## TaNbW2Co12 [P3m1, #156], neutral tungsten-site vacancy (site 1 of 2), 48-atom cell
r²SCAN results
remark: doubtful: the cells may be in different spin or electronic states, so their differences needn't come from the stated change
density of electronic states g(E) within roughly 0.4 eV on either side of the Fermi level: 0.687 states/eV per atom
net magnetic moment of the simulation cell (spin only): 23.3 μ_B

## TiPd3 [I4/mmm], neutral Pd vacancy (site 2 of 2), 32-atom cell
rMS-RPBEl results
density of electronic states g(E) within roughly 0.4 eV on either side of the Fermi level: 0.618 states/eV per atom

## W2Ir3Zn [P4/mmm, #123], neutral nitrogen interstitial defect, 24-atom cell
PBEsol results
density of electronic states g(E) within roughly 0.4 eV on either side of the Fermi level: 0.463 states/eV per atom

## PdAl2 [Fm-3m, #225], cobalt substituting for aluminum, 1 in 16
HSE06 results
density of electronic states g(E) within roughly 0.4 eV on either side of the Fermi level: 0.337 states/eV per atom
spin polarization near the Fermi level: -0.35 %
net magnetic moment of the simulation cell (spin only): 2.216 μ_B
largest single-site spin moment (m_max): 2.115 μ_B

## D022 VAl3, rhenium substituting for vanadium, 1 in 9
r²SCAN results
density of electronic states g(E) within roughly 0.4 eV on either side of the Fermi level: 0.288 states/eV per atom

## BaSrRhGe [R3m], neutral Ba vacancy, 28-atom cell
PBEsol results
density of electronic states g(E) within roughly 0.4 eV on either side of the Fermi level: 0.908 states/eV per atom

## Ca3InO [Pm-3m, #221]
HSE12s results
density of electronic states g(E) within roughly 0.4 eV on either side of the Fermi level: 0.397 states/eV per atom

## FeCo2Ga4 [I4/mmm, #139], neutral iron-on-gallium antisite defect, 28-atom cell
PBEsol results
remark: doubtful: two programs disagree under PBEsol
density of electronic states g(E) within roughly 0.4 eV on either side of the Fermi level: 0.577 states/eV per atom
net magnetic moment of the simulation cell (spin only): 5.293 μ_B
largest single-site spin moment (m_max): 2.776 μ_B

## CoPd5As [P4/mmm]
r2SCAN+rVV10 results
density of electronic states g(E) within roughly 0.4 eV on either side of the Fermi level: 0.421 states/eV per atom
largest single-site spin moment (m_max): 2.482 μ_B

## cubic perovskite SrFeO3 [Pm-3m]
r²SCAN results
remark: doubtful
density of electronic states g(E) within roughly 0.4 eV on either side of the Fermi level: 0.154 states/eV per atom
spin polarization near the Fermi level: 1.90 %

## PuIr2Si2 [P4/nmm], Ga substituting for Si (4-fold site), 12.5% Ga
PBEsol results
remark: not the ground state
density of electronic states g(E) within roughly 0.4 eV on either side of the Fermi level: 1.691 states/eV per atom
spin polarization near the Fermi level: 69.96 %
net magnetic moment of the simulation cell (spin only): 20.23 μ_B
largest single-site spin moment (m_max): 4.767 μ_B

## Hf2TiTaN [P4/mmm], neutral Hf vacancy, 40-atom cell
PBEsol results
density of electronic states g(E) within roughly 0.4 eV on either side of the Fermi level: 0.808 states/eV per atom

## Ta2NbMo3 [P4/mmm, #123], neutral molybdenum-on-tantalum antisite defect, 24-atom cell
AM05 results
density of electronic states g(E) within roughly 0.4 eV on either side of the Fermi level: 0.689 states/eV per atom

## Sn4S3Se2Te3 [P3m1, #156], neutral selenium-site vacancy (site 2 of 2), 36-atom cell
rVV10 results
density of electronic states g(E) within roughly 0.4 eV on either side of the Fermi level: 0.400 states/eV per atom

## Zr6RuIn [R-3, #148], neutral indium interstitial, 32-atom cell
optB88-vdW results
density of electronic states g(E) within roughly 0.4 eV on either side of the Fermi level: 1.012 states/eV per atom

## AuTlSb [Pna21, #33], silver substituting for thallium (site 2 of 2), 1 in 8
r²SCAN results
density of electronic states g(E) within roughly 0.4 eV on either side of the Fermi level: 0.303 states/eV per atom